Compound, Space group, System, Functional, Remark, E_vac − E_CBM [eV]
Ba3GeO5, No. 140, "(100)-oriented surface, terminated by Ba over 2 O, from the bulk band edges", DFT-r2SCAN, -, -1.62
MgHg2S3, No. 36, "(110)-oriented surface, terminated by HgS over HgS, from the bulk band edges", r2SCAN+rVV10, -, 4.40
Na2Si2O5, No. 14, "(001)-oriented surface, terminated by Na over NaO, from the bulk band edges", DFT-r2SCAN, -, 0.00
rhombohedral K2Sn2O3, R-3m, "(0001) surface, ending in half a plane of K over Sn, from the bulk band edges", DFT-HSE06, -, 1.02
HfMoO4, No. 12, "(010)-oriented surface, terminated by O over HfMoO2, from the bulk band edges", DFT-HSE06, -, 4.74
NdPS, No. 62, "(101)-oriented surface, terminated by Nd over Nd and S, from the bulk band edges", DFT-HSE06, 4f levels left out, 3.38
Gd3GaO6, No. 36, "(010)-oriented surface, terminated by 2 O over O, from the bulk band edges", DFT-r2SCAN, -, 2.72
MgAlCrO4, No. 74, "(013)-oriented surface, terminated by half a plane of Cr over 2 O, from the bulk band edges", DFT-HSE06, -, 1.58